Computed values

Calculations on the reaction O-SiH2I* + NH2 → O-SiHI* + NH3 (hydrogen abstraction by a radical; following O-H* + SiH2I2 → O-SiH2I* + HI; the grafted Si is bonded to one O of the surface) on (101)-oriented alpha-cristobalite SiO₂ with a silanol number of 4.9 OH/nm2 (all single silanols) (calculated in a cell of 1.63 square nanometers) with transition-state theory on HSE06-D3(BJ)//r2SCAN+rVV10 with a CCSD(T) cluster correction (remark: not checked against measurements; depends by tenths of an eV on whether the radical is hydrogen-bonded; depends on whether the radical takes a hydrogen bond) yield a base-10 logarithm of the forward reaction rate constant (s⁻¹) from the adsorbed complex at 400 °C of 9.8.
With transition-state theory on HSE06-D3(BJ)//r2SCAN+rVV10, we obtain for the reaction Cl* + H* → HCl(g) (recombinative desorption) at neighbouring atoms of two dimers in one row (Si-Cl and Si-H) on otherwise clean Si(001)-2x1 strained in plane by +3.0% (cell cross-section 2.51 nm² parallel to the surface) (remark: r2SCAN+rVV10 missed its lab check on barriers; a bare dimer is flat rather than buckled in some state; a lower path may exist; on this stretched face a flat dimer may be lower; the products lie above the transition state; the saddle may be that of another motion) a log10[k(400 °C)/s⁻¹] of -4.2, a log10[k(600 °C)/s⁻¹] of 0.0, a log10[k(800 °C)/s⁻¹] of 2.6 and a log10[k(1000 °C)/s⁻¹] of 4.4.
Calculations on the etch step *RuO3 + *O → RuO4(g) (the Ru is an adatom, and takes O from the terrace) on Ru(0001) bearing 8.9 terrace O per nm² (simulation cell with a 1.01 nm² cross-section parallel to the surface) with transition-state theory on rev-vdW-DF2//r2SCAN+rVV10 (remark: not checked against measurements; a higher saddle may lie on the way; a lower path may exist; the products lie above the transition state) yield a lg(k/s⁻¹) for passage over the barrier at 25 °C of -5.6, a lg(k/s⁻¹) for passage over the barrier at 250 °C of 2.3 and a lg(k/s⁻¹) for passage over the barrier at 600 °C of 6.5.
Calculations on the reaction N-H* + N-Hf(NEtMe)3* → (N)2Hf(NEtMe)2* + HNEtMe (later ligand exchange; following N-H* + Hf(NEtMe)4 → N-Hf(NEtMe)3* + HNEtMe; the grafted Hf is bonded to one NH and one NH2 of the surface) on β-Si3N4(0001) with 6.0 NH2 and 6.0 NH per nm² (1.50 nm² cell) with transition-state theory on ωB97M-V//r2SCAN+rVV10 (remark: r2SCAN+rVV10 missed its lab check on barriers) yield a log10[k(100 °C)/s⁻¹] of 4.8, a log10[k(200 °C)/s⁻¹] of 6.5, a log10[k(300 °C)/s⁻¹] of 7.6 and a log10[k(400 °C)/s⁻¹] of 8.4.
Calculations on the reaction SiH3CH3(g) → SiH2CH3* + H* (dissociative adsorption; SiH2CH3 goes to the Sb atom and H to the Si atom) at the two atoms of one dimer (bare Si and bare Sb) on clean Si(001)-(2×1) surface (cell cross-section 2.36 nm² parallel to the surface) with transition-state theory on rev-vdW-DF2//r2SCAN+rVV10 (remark: r2SCAN+rVV10 missed its lab check on barriers) yield a log10 of the surface reaction rate constant in s⁻¹, starting from the adsorbed state, at 800 °C of 9.0 and a log10 of the surface reaction rate constant in s⁻¹, starting from the adsorbed state, at 1000 °C of 9.5.
Calculations on the reaction Ge-H* + HfCl4 → Ge-Cl* + HfHCl3 (ligand's swap with surface hydrogen) on Ge(100)-2×1 with both atoms of every dimer capped by a single H (cell cross-section 1.28 nm² parallel to the surface) with transition-state theory on rev-vdW-DF2//r2SCAN+rVV10 (remark: not checked against measurements; the products lie above the transition state) yield a log10 of the surface reaction rate constant in s⁻¹, starting from the adsorbed state, at 300 °C of 2.7 and a log10 of the surface reaction rate constant in s⁻¹, starting from the adsorbed state, at 400 °C of 4.2.
Calculations on the reaction C (adatom) + Si (top layer) → C (top layer) + Si (adatom) (an adatom's exchange into the top layer) on clean Si₀.₅Ge₀.₅(001)-(2×1) surface of a layer commensurate with the silicon lattice (−2.0% in-plane strain) (cell cross-section 2.36 nm² parallel to the surface) with transition-state theory on HSE06-D3(BJ)//r2SCAN+rVV10 (remark: not checked against measurements; one random arrangement of the alloy) yield a log10[k(400 °C)/s⁻¹] of 5.7, a log10[k(600 °C)/s⁻¹] of 7.4, a log10[k(800 °C)/s⁻¹] of 8.5 and a log10[k(1000 °C)/s⁻¹] of 9.2.
With transition-state theory on ωB97M-V//r2SCAN+rVV10, we obtain for the reaction H* + H* → H2(g) (recombinative desorption) at two top atoms that surface each other across a trough (Ga-H and N-H) on otherwise clean GaN(101̄0) surface (cell cross-section 1.32 nm² parallel to the surface) (remark: r2SCAN+rVV10 missed its lab check on barriers) a log10[k(700 °C)/s⁻¹] of 5.2, a log10[k(900 °C)/s⁻¹] of 6.5 and a log10[k(1100 °C)/s⁻¹] of 7.5.
With transition-state theory on rev-vdW-DF2//r2SCAN+rVV10, we obtain for the reaction C2H2(g) → C2H2* (addition to dangling bonds; one C atom bonds to each site) at the two atoms of one dimer (bare Ge and bare Ge) on clean Si(001)-(2×1) surface (cell cross-section 2.36 nm² parallel to the surface) (remark: r2SCAN+rVV10 missed its lab check on barriers) a log10 of the surface reaction rate constant in s⁻¹, starting from the adsorbed state, at 800 °C of 11.0 and a log10 of the surface reaction rate constant in s⁻¹, starting from the adsorbed state, at 1000 °C of 11.1.
With transition-state theory on RPBE//r2SCAN+rVV10, we obtain for the reaction O-H* + ZrCl4 → O-ZrCl3* + HCl (first ligand exchange) on hydroxylated wurtzite ZnO(10-10), with 3.0 terminal OH, 3.0 bridging OH and 3.0 H2O per nm² (1.34 nm² cell) (remark: r2SCAN+rVV10 missed its lab check on barriers; other bonds change too; the saddle may be that of another motion) a log10 of the surface reaction rate constant in s⁻¹, starting from the adsorbed state, at 100 °C of -2.5, a log10 of the surface reaction rate constant in s⁻¹, starting from the adsorbed state, at 200 °C of 0.5, a log10 of the surface reaction rate constant in s⁻¹, starting from the adsorbed state, at 300 °C of 2.5 and a log10 of the surface reaction rate constant in s⁻¹, starting from the adsorbed state, at 400 °C of 3.9.
Calculations on the reaction H* + H* → H2(g) (recombinative desorption) at neighbouring atoms of two dimers in one row (Si-H and Si-H) on otherwise clean (001) surface of Si₀.₇₅Ge₀.₂₅, 2×1 reconstructed (cell cross-section 2.41 nm² parallel to the surface) with transition-state theory on RPBE//r2SCAN+rVV10 (remark: r2SCAN+rVV10 missed its lab check on barriers; one random arrangement of the alloy) yield a log10[k(400 °C)/s⁻¹] of 0.4, a log10[k(600 °C)/s⁻¹] of 3.3, a log10[k(800 °C)/s⁻¹] of 5.2 and a log10[k(1000 °C)/s⁻¹] of 6.5.
Calculations on the reaction SiH3* → SiH2* + H* (decomposition of an adsorbed fragment; the group's H moves to a surface Si atom that is three or more bonds from its site, and its Si atom bonds to a surface Si atom that is two bonds from its site) at the two atoms of one dimer (Si-SiH3 and Si-H) on otherwise clean Si(001)-(2×1) with one subsurface C atom directly below the reaction site (cell cross-section 2.36 nm² parallel to the surface) with transition-state theory on HSE06-D3(BJ)//r2SCAN+rVV10 (remark: r2SCAN+rVV10 missed its lab check on barriers; a state with two lone dangling bonds may have a lower, spin-polarized form; the path was followed in a higher electronic state) yield a log10[k(400 °C)/s⁻¹] of 4.8, a log10[k(600 °C)/s⁻¹] of 6.4, a log10[k(800 °C)/s⁻¹] of 7.4 and a log10[k(1000 °C)/s⁻¹] of 8.2.
With transition-state theory on RPBE//r2SCAN+rVV10, we obtain for the reaction Si (adatom) + In (top layer) → Si (top layer) + In (adatom) (an adatom's exchange into the top layer) on clean InP(110) (1.47 nm² cell) (remark: not checked against measurements) a log10[k(400 °C)/s⁻¹] of 10.6, a log10[k(550 °C)/s⁻¹] of 11.0 and a log10[k(700 °C)/s⁻¹] of 11.2.
With transition-state theory on rev-vdW-DF2//r2SCAN+rVV10, we obtain for the reaction O-H* + (O)2HfCl2* → (O)3HfCl* + HCl (later ligand exchange; following O-H* + HfCl4 → O-HfCl3* + HCl and then O-H* + O-HfCl3* → (O)2HfCl2* + HCl; the grafted Hf is bonded to three O of the surface; one surface proton has also moved) on hydroxylated monoclinic HfO₂(001) with 7.6 bridging OH/nm² (cell cross-section 1.06 nm² parallel to the surface) (remark: r2SCAN+rVV10 missed its lab check on barriers; may be largely strain; the products lie above the transition state; the saddle may be that of another motion) a log10[k(100 °C)/s⁻¹] of -2.5, a log10[k(200 °C)/s⁻¹] of 1.0, a log10[k(300 °C)/s⁻¹] of 3.3 and a log10[k(400 °C)/s⁻¹] of 4.9.
With transition-state theory on ωB97M-V//r2SCAN+rVV10, we obtain for the ligand transfer O* + Hacac → O-H* + acac*, which hands acac to a top In atom (originally bonded to 5 O) on In₂O₃ (bixbyite), (111) surface, no adsorbates (simulation cell with a 1.78 nm² cross-section parallel to the surface) (remark: not checked against measurements) a log10 of the surface reaction rate constant in s⁻¹ at 150 °C, from the adsorbed state of 10.3, a log10 of the surface reaction rate constant in s⁻¹ at 250 °C, from the adsorbed state of 10.8 and a log10 of the surface reaction rate constant in s⁻¹ at 350 °C, from the adsorbed state of 11.2.